Simulation summary

At the r²SCAN level, the (110) face of marcasite-type RuP2 shows a surface energy per unit area of 2.01 J m-2.
At the r²SCAN level, the (321) face of cubic Th3N4 (I-43d, no. 220) shows a surface energy per unit area of 1.37 J m-2.
At the r²SCAN level, the (001) face of tetragonal Sn3Mn8Ca4Na4Sb5 (P4mm, no. 99) shows a surface energy per unit area of 0.35 J m-2.
According to r²SCAN, the (001) face of orthorhombic Hg5Pd3Na (Aem2, no. 39) has a surface energy per unit area of 0.59 J m-2.
At the r²SCAN level, the (010) face of orthorhombic Al2Nb2ZrHf3 (Pmmm, no. 47) shows a surface energy per unit area of 1.92 J m-2.
At the r²SCAN level, the (02-21) surface of LiLa2Mg16 (R3m) shows a surface energy per unit area of 0.88 J m-2.
According to r²SCAN, the (113) face of orthorhombic AlGaOs (Fdd2, no. 43) (remark: may be polar) has a surface energy per unit area of 2.05 J m-2.
According to r2SCAN+rVV10, the (11-23) face of rhombohedral Sn2Na2Br3Cl3 (R3, no. 146) (remark: perhaps lowered by a distortion) has a surface energy per unit area of 0.21 J m-2.
At the r²SCAN level, the (100) face of orthorhombic RuS2 (Pbca, no. 61) shows a surface energy per unit area of 1.29 J m-2.
At the r²SCAN level, the (11-26) face of rhombohedral Mg3YAs3 (R-3, no. 148) shows a surface energy per unit area of 0.81 J m-2.
According to r²SCAN, the (001) face of orthorhombic BeHf2Si (Amm2, no. 38) has a surface energy per unit area of 2.05 J m-2.
At the r²SCAN level, the (11-20) face of hexagonal SnMg6Ca3GeSi3 (P63, no. 173) (remark: may be polar) shows a surface energy per unit area of 0.92 J m-2.
According to r²SCAN, the (021) face of monoclinic AlHgCsSe3 (P21/c, no. 14) has a surface energy per unit area of 0.08 J m-2.
At the r²SCAN level, the (100) face of cubic FeWSi (F-43m, no. 216) (nonmagnetic calculation) (remark: may be polar) shows a surface energy per unit area of 3.44 J m-2.
At the r²SCAN level, the (01-12) surface of hR24-WB3 (R-3m) shows a surface energy per unit area of 2.96 J m-2.
According to r²SCAN, the (210) face of orthorhombic RhAuAg2S4 (Pbam, no. 55) has a surface energy per unit area of 0.59 J m-2.
At the r²SCAN level, the (10-10) face of hexagonal TaC (P63/mmc, no. 194) shows a surface energy per unit area of 2.28 J m-2. When TaC (phase not stated) is measured, the mean surface energy is 1.29 J/m² (1373 K).
At the r²SCAN level, the (100) face of tetragonal MnB4 (P42/nmc, no. 137) (remark: perhaps lowered by a distortion) shows a surface energy per unit area of 0.92 J m-2.
At the r²SCAN level, the (110) face of tetragonal Ti2Ga2O7 (I4/m, no. 87) shows a surface energy per unit area of 0.89 J m-2.
According to r²SCAN, the (101) face of monoclinic LiNaGeP2 (P2/m, no. 10) has a surface energy per unit area of 0.39 J m-2.
According to r²SCAN, the (120) face of orthorhombic Re2W2PbO12 (Fmmm, no. 69) has a surface energy per unit area of 0.96 J m-2.
According to r²SCAN, the (121) face of orthorhombic GaLaBa2Te3Se2 (Ima2, no. 46) (remark: perhaps lowered by a distortion) has a surface energy per unit area of 0.40 J m-2.
According to r2SCAN+rVV10, the (100) face of perovskite HfBaS3 has a surface energy per unit area of 0.79 J m-2.
At the r²SCAN level, the (110) face of cubic Y3S4 (Pm-3m, no. 221) shows a surface energy per unit area of 0.74 J m-2.